Simulation summary

S diffusion along the coincidence interface of Cu(111) with bcc Ta(110), 14:10 surface cells in registry, relative rotation 10.2°, tantalum strained by 3.1% and -2.7%
functional: r2SCAN meta-GGA
remark: this method missed its lab check; an idealized interface
activation energy including any defect formation (along [-101]): 1.79 eV
activation energy including any defect formation (along [1-21]): 1.79 eV
activation energy in the easiest direction minus the bulk's: 0.31 eV
activation energy in the easiest direction minus the bulk's, plus the segregation energy: -1.15 eV

transition state of the gas-phase ligand exchange Rh(C2H4)2(acac) + SiH2Cl2 → Rh(C2H4)2Cl + SiH2ClOC(CH3)(CHC(CH3)(O)), singlet path; acac: acetylacetonate
functional: ωB97X-D3(BJ)
Si-O distance (forming bond): 1.80 Å
Si-O Mayer bond order (forming bond): 0.68

reaction 2 Ni(acac)2(g) + 7 AlI3(g) + 13/2 H2(g) → Ni2Al3(s) + 4 Al(acac)I2(g) + 13 HI(g), acac: acetylacetonate
functional: optB88-vdW//rev-vdW-DF2
remark: this method missed its lab check, putting depositions too far uphill
electronic reaction energy: -0.07 eV
reaction free energy with each gas at 1 bar (200 °C): -1.16 eV
reaction free energy with each gas at 1 bar (300 °C): -1.35 eV
reaction free energy with each gas at 1 bar (400 °C): -1.53 eV

B on Si's site with added H near the interface of pseudomorphic Si0.75Ge0.25 on Si(001), 7.6 Å into the Si0.75Ge0.25 from interface 1
functional: HISS
remark: one site in one model; the passivant doesn't stay bonded at the defect; not checked against measurements
binding energy (positive if bound) relative to a free H atom (charge -1 before and after): 0.17 eV

gas-phase conversion of WH(O)₂Cl to WH₂(O)₂ via protonolysis by H₂ with release of HCl
functional: PW6B95-D3(BJ)//ωB97X-D3(BJ)
remark: the same calculation in ωB97M-V missed its lab check on transition metals' reaction enthalpies
reaction enthalpy at 298 K: 144.7 kJ/mol

wurtzite GaN (space group P63mc), P on N's site next to interstitial N, charge 0, spin 1/2, about Cs symmetry, nucleus: Ga with 3 N at 1.92 to 1.93 Å and 1 P at 2.17 Å, 2.17 Å from the atom with the most spin
functional: HSE06 hybrid DFT
quadrupole coupling eQVzz/h of ⁶⁹Ga: 10.0 MHz
field-gradient asymmetry η: 0.41
net spin on the atom (in its Voronoi cell): -0.002 electrons
net s spin on the atom (in its PAW sphere): -0.004 electrons
net p spin on the atom (in its PAW sphere): -0.011 electrons
net d spin on the atom (in its PAW sphere): 0.004 electrons

interstitial O near the interface of SiO₂ on the polar faces of Al₀.₂₅Ga₀.₇₅N, 0.3 Å into the amorphous SiO2 from interface 2, the N face, (000-1), of Al0.25Ga0.75N against SiO2, bonded to 1 Ga + 1 O + 1 Si at charge +2, bonded to 1 Ga + 1 Si at charge -2
functional: r2SCAN meta-GGA
remark: one site in one model; a metastable level in HSE06; not converged with the cell's size; an unsure charge correction; its depth differs with its charge; the same calculation in HSE06 missed its lab check
transition level above valence band of Al0.25Ga0.75N (-1/-2): 0.41 eV

amorphous oxide of Ga and Zn in the atomic ratio 1:2, O atom (bonded to 2 Ga and 2 Zn; 2.47 Å from the defect) at an O vacancy holding one H (charge +1; as H on metal; the missing O was bonded to 1 Ga and 3 Zn; nearest metals Ga at 1.8 Å, Zn at 2.3 Å, Zn at 2.4 Å, Zn at 2.5 Å and Zn at 3.6 Å)
functional: r2SCAN meta-GGA
remark: not checked against measurements; a learned potential made the glass; without the cell's charged background, about 0.2 eV higher per unit of positive charge; with the core hole its sign may differ
initial-state O 1s binding-energy shift (relative to its element's mean in the defect-free film): 0.79 eV
initial-state O 1s binding-energy shift (relative to the same atom without the defect): 0.04 eV

the gas-phase protolysis In(CH3)Cl2 + HCl → InCl3 + CH4
functional: ωB97M-V//ωB97X-D3(BJ)
Eckart tunneling factor at the highest transition state (100 °C): 3
Eckart tunneling factor at the highest transition state (200 °C): 1.9
Eckart tunneling factor at the highest transition state (300 °C): 1.5
Eckart tunneling factor at the highest transition state (400 °C): 1.4

metal-ferroelectric-metal stack of (111)-oriented Pca2_1 Hf₀.₅Zr₀.₅O₂ and Ir(111) electrodes at zero bias, 6 cation planes thick, ordered alloy, fcc Ir strained to fit the film, abrupt single-domain model, polarization counted from cubic fluorite, with 1/2 N added for each outermost cation at its top interface, polarized toward the top interface
functional: RPBE on r²SCAN+rVV10 geometries
remark: not checked against measurements
out-of-plane electric field in the film (negative if it opposes the polarization): 0.9 MV/cm

bare (111)-oriented copper surface, Si atom (bonded to 2 O and 2 C) of intact adsorbed SiMe2(OMe)2, surface coverage 1.14 nm⁻²
functional: r²SCAN ΔSCF on r²SCAN+rVV10 geometries
remark: not checked against measurements
initial-state part of the Si 2p3/2 shift (relative to Si bonded to 2 O and 2 C in gaseous SiMe2(OMe)2, after adding the adsorbate-free surface's work function): 2.02 eV

substitutional N on an O site with added F near the amorphous SiO₂/amorphous InGaZnO₄ interface, 1.3 Å from interface 1 on the amorphous InGaZnO₄ side
functional: HISS
remark: one site in one model; includes a wider rearrangement of the stack; an unsure charge correction; its depth differs with its charge; the same calculation in HSE06 missed its lab check
transition level above valence band of amorphous InGaZnO4 (+6/+4): 1.43 eV
transition level above valence band of amorphous InGaZnO4 (+4/+2): 2.36 eV